gaseous trimethoxyborane (B(OMe)3), O atom (bonded to B and C; one of 3 alike), molecule in isolation; r2SCAN+rVV10; bonded O–B distance 1.36 Å; bonded O–C distance 1.42 Å
4H-SiC (space group P63mc), B on C's site next to interstitial O, 4H polytype, charge -1, Cs symmetry; PBEsol at r2SCAN's lattice; O-B bond distance at the defect site 1.429 Å